Computed values

AlN, (110) film, about 11 Å thick, with Ga for the outermost Al / HSE / calculated direct gap E_g,dir: 3.858 eV